Computed values

Task: estimate the PBEsol result for Ba₄PtAu in C2/m.
Answer: Debye temperature derived from elastic moduli 100.0 K

Task: estimate the r2SCAN+D3(BJ) result for InS in P6₃/mmc (under 8 GPa pressure).
Answer: hole effective mass mh* harmonically averaged over directions 0.364 m_0

Q: What does HSE06+D3 give for CaAu2GeS2Se2 in C2 (+1.2% biaxial strain in the (100) plane)?
A: The electron effective mass m* is 0.31 m_0.

Q: What does MACE-MPA-0 (machine-learned potential) give for MgAg2MnO4 in P2/m?
A: The lowest Γ-point phonon frequency excluding acoustic modes (imaginary reported as negative) is 84.28 cm^-1.

Q: What does SCAN give for Sr₃Sb₂P in P6̄2m (at the lattice parameters of Ba₃Sb₂P) (remark: doubtful: the gap is so narrow that the bands may be crossed or inverted)?
A: The theoretical direct gap Eg,dir is 0.973 eV.

Task: estimate the PBEsol result for Mg₄Ce₂PtCu in Amm2.
Answer: longest Ce bond length in the first coordination shell 3.396 Å

Task: estimate the TM result for V4RhPt in F-43m.
Answer: heat of formation -0.2 eV atom⁻¹

Task: estimate the vdW-DF2 result for Al₅BN₅P in Cm (at the lattice parameters of Ga₅BN₅P).
Answer: theoretical direct gap Eg,dir 0.806 eV

Q: What does HSE06 give for Y₂SnTe₄ in P1 (Cm ordered phase)?
A: The theoretical band gap is 1.1 eV.

Q: What does r2SCAN give for Ir₃Fe₃Pd in Cmcm (under 6 GPa pressure)?
A: The longest Pd bond length in the first coordination shell is 2.724 Å and the relative volume variation is -2.749 %.

Q: What does r2SCAN give for Cs₂CdPH in P2₁/m?
A: The heat of formation is -0.4 eV atom⁻¹.

Q: What does HSE06 give for Cd₅SSeTe₃ in Cm (ε_biax = +4.5% in the (001) plane, all other strains zero)?
A: The mean distance to the closest neighbouring atom is 2.761 Å, the shortest center-to-vertex distance in the Cd coordination polyhedron is 2.620 Å and the longest Cd bond length in the first coordination shell is 2.960 Å.

Task: estimate the PBEsol result for CdPb₄S₃Se₂ in I4/mmm.
Answer: heat of formation -0.5 eV atom⁻¹

Task: estimate the HSE06 result for ε-Co₃N ((112̄0) plane strained biaxially by -0.5%).
Answer: total magnetic moment per atom 1.0 μB/atom

Task: estimate the SevenNet-0 (machine-learned potential) result for Ba₂Cu₂Cd₂Te₅ in C2/m.
Answer: heat of formation -0.8 eV atom⁻¹

Task: estimate the PET-OMat-S (machine-learned potential) result for Mg₅Ir₆Al in Immm.
Answer: Voigt–Reuss–Hill shear modulus 80.95 GPa, Young's modulus (Voigt–Reuss–Hill average) 206.2 GPa, νH 0.273, speed of sound (longitudinal, polycrystalline) 4.629 km/s, transverse sound velocity vt of the polycrystalline aggregate 2.585 km/s and Debye temperature derived from elastic moduli 348.4 K